First-principles data

Si3 Y1 in I4/mmm, W on the Y site (17-fold site), substituted fraction x = 1/8
functional: r²SCAN
energy of substitution: 4.04 eV

Al9 Ca2 La1 in R3̄m, Hf on the Ca site, substituted fraction x = 1/8
functional: optPBE-vdW
remark: doubtful: it includes the strain energy of another functional's geometry
energy of substitution: 0.68 eV

Al2 As3 B3 Sb2 in C2, Sn on the Al site (site 2 of 2), substituted fraction x = 1/10
functional: LDA
remark: doubtful: it includes the strain energy of another functional's geometry
energy of substitution: 1.74 eV

A15 Ta₃Au, Fe on the Ta site, substituted fraction x = 1/24
functional: SevenNet-l3i5 (machine-learned potential)
energy of substitution: 0.71 eV